Simulation summary

Li2NbOsS6 (R-3, no. 148), pressurized to 6 GPa by DFT-PBEsol -> electronic density of states near the Fermi level (within about 0.2 eV) 0.664 states/eV per atom
NiZrP2 (P4/nmm) by DFT-PBEsol -> electronic density of states near the Fermi level (within about 0.2 eV) 0.427 states/eV per atom
TiNi3Si3Ge (Pm, no. 6) by DFT-PBEsol -> electronic density of states near the Fermi level (within about 0.2 eV) 0.582 states/eV per atom
SnCSi6 (R3m, no. 160), (0001) biaxial strain, ε∥ = +1.5%, ε⊥ = 0 by DFT-PBE (remark: doubtful) -> electronic density of states near the Fermi level (within about 0.2 eV) 0.085 states/eV per atom
CoCuSi4 (R-3m, no. 166), pressurized to 8 GPa by DFT-PBE -> electronic density of states near the Fermi level (within about 0.2 eV) 0.260 states/eV per atom
Sr2RuNbO6 (I4/m, no. 87), (001) plane strained biaxially by -1% by rSCAN -> electronic density of states near the Fermi level (within about 0.2 eV) 0.300 states/eV per atom, spin polarization ratio near the Fermi energy -99.79 %, largest local spin magnetic moment μ_spin 0.819 Bohr magnetons
B2 IrAl (Pm-3m, no. 221) by DFT-r2SCAN (remark: doubtful) -> electronic density of states near the Fermi level (within about 0.2 eV) 0.232 states/eV per atom, mean Fermi velocity ⟨vF⟩ 5.044 10⁵ m/s
MnGeS3 (R3, no. 146) by DFT-PBE (remark: not the ground state) -> electronic density of states near the Fermi level (within about 0.2 eV) 0.574 states/eV per atom, largest local spin magnetic moment μ_spin 2.476 Bohr magnetons